Q: What does SOGGA give for CuBi$_2$CrO$_6$ in C2/m (remark: doubtful)?
A: The ΔH$_f$ is -1.3 eV per atom.

Q: What does PBEsol give for LuCuO2 in P63/mmc?
A: The ΔH$_f$ is -2.4 eV per atom.

Task: estimate the MACE-MPA-0 (machine-learned potential) result for MgY$_2$Rh in P4/mmm.
Answer: ΔH$_f$ -0.5 eV per atom

Q: What does LDA give for CaMgYZn in P4mm?
A: The ΔH$_f$ is -0.2 eV per atom.

Task: estimate the PET-OMAD-S (machine-learned potential) result for CdZn$_5$S$_5$Se in P3m1.
Answer: ΔH$_f$ -0.8 eV per atom

Task: estimate the PBEsol+D3(BJ) result for BiSbO$_3$ in Pna2$_1$ (remark: doubtful: it includes the strain energy of another functional's geometry).
Answer: ΔH$_f$ -1.4 eV per atom

Task: estimate the HSE06 result for SrLaCu in Cmcm.
Answer: ΔH$_f$ -0.1 eV per atom

Q: What does PET-OMat-S (machine-learned potential) give for Al$_4$BAs$_3$Sb$_2$ in R3m?
A: The ΔH$_f$ is 0.0 eV per atom.

Q: What does PBEsol give for Be$_2$CdSe$_2$Te in Cmc2$_1$?
A: The ΔH$_f$ is -0.6 eV per atom.

Task: estimate the r2SCAN result for Pb$_5$Mg$_2$S$_5$Se$_2$ in R3m.
Answer: ΔH$_f$ -0.9 eV per atom

Task: estimate the HSE06 result for BiGeTe2 in R-3m.
Answer: ΔH$_f$ 0.0 eV per atom

Task: estimate the r2SCAN result for HfMn$_2$Cu$_2$Zn in Imm2 (remark: doubtful: a missing or small moment may come from starting with too little spin, or none).
Answer: ΔH$_f$ 0.2 eV per atom

Q: What does PET-OMAD-S (machine-learned potential) give for Cs$_2$Rb$_2$BeP$_2$ in R$\bar{3}$m?
A: The ΔH$_f$ is -0.3 eV per atom.

Q: What does MS2 give for LiScCuAl in F$\bar{4}$3m?
A: The ΔH$_f$ is -0.4 eV per atom.

Task: estimate the AM05 result for HfSiCSn in R3m.
Answer: ΔH$_f$ 0.5 eV per atom

Task: estimate the rVV10 result for I8Br3Cl in P1.
Answer: ΔH$_f$ -0.5 eV per atom

Q: What does OFR2 give for L12 Cu$_3$Ag?
A: The ΔH$_f$ is 0.1 eV per atom.

Q: What does SCAN give for Cd$_3$SbBrCl$_2$ in Pm (remark: doubtful: it includes the strain energy of another functional's geometry)?
A: The ΔH$_f$ is -0.8 eV per atom.

Task: estimate the PBEsol result for Ca3PF3 in P21/m.
Answer: ΔH$_f$ -2.8 eV per atom

Task: estimate the MACE-MPA-0 (machine-learned potential) result for Hf$_2$Nb$_5$ in R$\bar{3}$m.
Answer: ΔH$_f$ 0.1 eV per atom

Q: What does r2SCAN give for KYSeS in C2/m?
A: The ΔH$_f$ is -2.1 eV per atom.

Q: What does PBEsol give for Ga$_5$AlSb$_6$ in C222?
A: The ΔH$_f$ is -0.1 eV per atom.

Q: What does OFR2 give for Rb$_2$SnH$_6$ in P$\bar{3}$m1?
A: The ΔH$_f$ is -0.1 eV per atom.

Q: What does RPA@r2SCAN give for CsPbIrH$_6$ in P3m1?
A: The ΔH$_f$ is -0.1 eV per atom.